DFT results

r²SCAN with independent particles and HSE06's gap, where absorption reaches 1 per μm predicts that stannite GaZn$_2$CuSe$_4$ (space group I-42m, No. 121) (gap: HSE06, wavelength: 589, thickness: 500) has an E(α = 1 μm⁻¹) of 1.84 eV. r²SCAN+U with independent particles and HSE06's gap, where absorption reaches 1 per μm predicts that FeIn(BO3)2 (space group R-3) (gap: HSE06, wavelength: 589, thickness: 500) has an E(α = 1 μm⁻¹) of 3.80 eV.